First-principles data

Calculations on a Si dangling bond (backed by three Si, a model of the Pb1 centre) with added OH near the interface of Si(001) surface covered with SiO2 (0.7 Å deep in Si, measured from interface 2) with HSE06 (remark: one site in one model; shallow levels aren't counted; a lower structure may be missing) yield a charge state stable for all Fermi levels in the Si band gap of 0.00 e.